According to r2SCAN, Y3Pt3Al8 intermetallic (C2/m, No. 12) has a N(EF) with SOC of 0.32 per eV per atom and a cohesive energy including spin-orbit coupling of 4.94 eV per atom.
According to r2SCAN, Lu2Pd2Pb (P4/mbm) has a N(EF) with SOC of 0.52 per eV per atom.
At the r2SCAN level, VRhPt2 intermetallic (Amm2, No. 38) shows a N(EF) with SOC of 0.81 per eV per atom and a cohesive energy including spin-orbit coupling of 5.52 eV per atom.
According to r2SCAN, RuSbTe (Pmn21, No. 31) has a N(EF) with SOC of 0.48 per eV per atom.
At the r2SCAN level, CoPtGa2 intermetallic (P4/mmm, No. 123) shows a N(EF) with SOC of 0.33 per eV per atom.
At the r2SCAN level, V3MnIr4 intermetallic (Cmmm, No. 65) shows a N(EF) with SOC of 0.65 per eV per atom and a cohesive energy including spin-orbit coupling of 5.88 eV per atom.
According to r2SCAN, the magnesium platinum boride Mg2Pt6B (P4/mmm, No. 123) has a N(EF) with SOC of 0.47 per eV per atom and a cohesive energy including spin-orbit coupling of 5.08 eV per atom.
According to r2SCAN+U+rVV10, the thallium cobalt bromide Tl3Co2Br8 (P-1, No. 2) has a N(EF) with SOC of 0.39 per eV per atom.
According to r2SCAN, Co21B6Sb2 (Fm-3m, No. 225) has a N(EF) with SOC of 0.88 per eV per atom.
At the r2SCAN level, CoPt2Ge4 (C2/m) shows a N(EF) with SOC of 0.23 per eV per atom.
According to r2SCAN, the vanadium iridium nitride V2IrN (R-3m, No. 166) has a N(EF) with SOC of 0.52 per eV per atom and a cohesive energy including spin-orbit coupling of 6.03 eV per atom.
At the r2SCAN level, Mg3Ir2Al intermetallic (Fd-3m, No. 227) shows a N(EF) with SOC of 0.30 per eV per atom and a cohesive energy including spin-orbit coupling of 4.16 eV per atom.
According to r2SCAN, ZrTa intermetallic (P4/nmm, No. 129) has a N(EF) with SOC of 1.24 per eV per atom and a cohesive energy including spin-orbit coupling of 6.45 eV per atom.
According to r2SCAN, TaMoMn4 intermetallic (F-43m, No. 216) has a N(EF) with SOC of 0.97 per eV per atom.
At the r2SCAN level, BaAuGa3 (I4mm) shows a N(EF) with SOC of 0.40 per eV per atom.
According to r2SCAN, PdAuBi2 (P-3m1) has a N(EF) with SOC of 0.41 per eV per atom.